Simulation summary

PBEsol+DMFT run on HfVS4 (space group P-3m1), gallium atom occupying a vanadium lattice site (Ga_{V}), 1/6 substitution (remark: doubtful: the cells may differ in a second way, such as a distortion that only some of them made, so their differences needn't come from the stated change) finished: largest long-lived d-shell local moment in the paramagnetic state = 1.175 μB, instantaneous d-shell moment (maximum over sites) = 2.008 μB
PBEsol+DMFT run on TiMo3C2N2 (space group P3m1) finished: largest long-lived d-shell local moment in the paramagnetic state = 0.185 μB, instantaneous d-shell moment (maximum over sites) = 1.729 μB
PBEsol+DMFT run on D019 Mn3Ga (space group P63/mmc), Hf substituting for Mn, 1 in 18 (remark: not the ground state) finished: largest long-lived d-shell local moment in the paramagnetic state = 3.072 μB, instantaneous d-shell moment (maximum over sites) = 3.367 μB
PBEsol+DMFT run on HfCoAl2 (space group Cmcm) finished: largest long-lived d-shell local moment in the paramagnetic state = 0.078 μB, instantaneous d-shell moment (maximum over sites) = 1.364 μB, quasiparticle mass renormalisation = 1.147